[r²SCAN] Li4Np3TiS8 [R-3m]: N(EF) with SOC = 0.19 per eV per atom